Computed values

crystal, space group, system, method, remark, result
NpSi, "P21/m, #11", biaxially strained by +4.5% in the (100) plane, MS-B86bl, -, DOS within ~0.4 eV of E_F 2.151 states/eV per atom; maximum atom-resolved spin moment 3.900 μB
AgHf2, "Cmmm, #65", -, LDA, doubtful: it includes the strain energy of another functional's geometry, E_form 0.06 eV atom⁻¹
C26H12S8, "P-1, #2", at a pressure of 1 GPa, vdW-DF, doubtful, electron effective mass m* 2.25 m_e
InGa2BSb4, R3m, -, PET-OMat-S (machine-learned potential), -, elastic stiffness c44 20.97 GPa; isotropic Poisson ratio (VRH) 0.289; calculated Vickers hardness (empirical relation) 3.610 GPa; aggregate compressional wave velocity V_P 3.836 km s⁻¹; polycrystalline transverse sound velocity 2.090 km s⁻¹; elastic-constant Debye temperature T_D 227.2 K